polar orthorhombic (Pca21) Hf0.5Zr0.5O2 with Al on 9.38% of the cation sites and V on 9.38% of the cation sites (stress-free, Hf13Zr13Al3V3O64 SQS supercell, one configuration) was studied in r²SCAN+rVV10, where its mean Born effective charge of Al equals 3.38 e, its mean Born effective charge of Hf equals 5.32 e, its mean Born effective charge of Zr equals 5.36 e, its mean Born effective charge of V equals 5.50 e and its mean Born effective charge of O equals -2.58 e.